DFT results

30 nm of Ge with 1.03×10²⁰ cm⁻³ Ga on 1×10¹⁷ cm⁻³ P, after 350 s at 633 °C by VASP (PBE) → active dopant at the surface 10.3 10¹⁹ cm⁻³
20 nm P-doped Si (4×10²⁰ cm⁻³) on B-doped Si (4×10¹⁸ cm⁻³) after annealing at 1250 °C for 0.001 s by r2SCAN solubility by mass action in a pair-diffusion simulation → active dopant at the surface 30.5 10¹⁹ cm⁻³